DFT results

Calculations on interstitial H neighboring substitutional C in diamond-cubic Ge in Fd-3m, no. 227 (-1 charge state, lattice parameters fixed at experimental values) with DFT-r2SCAN (remark: such values missed their lab check; one k-point can split like atoms by about 0.3 eV) yield a Ge 2p core-electron binding energy shift ΔCEBE referenced to defect-free bulk (initial-state model, mean of 3 atoms at a distance of 2.1 Å from the defect centre) of 0.08 eV, a Ge 2p binding energy shift from the defect-free crystal in the initial-state approximation, for one atom 3.2 Å from the defect centre (lower value of 2 site types at this distance) of -0.96 eV, a germanium 2p initial-state chemical shift in binding energy, referenced to the perfect lattice and averaged over the 3 atoms in the higher-valued of 2 distinct sets lying 3.2 Å from the centre of the defect of -0.28 eV, a Ge 2p core-electron binding energy shift ΔCEBE referenced to defect-free bulk (initial-state model, mean of 3 atoms at a distance of 3.8 Å from the defect centre) of -0.19 eV, a Ge 2p core-electron binding energy shift ΔCEBE referenced to defect-free bulk (initial-state model, mean of 4 atoms at a distance of 4.0 Å from the defect centre) of -0.08 eV and a Ge 2p core-electron binding energy shift ΔCEBE referenced to defect-free bulk (initial-state model, mean of 3 atoms at a distance of 4.9 Å from the defect centre) of -0.44 eV.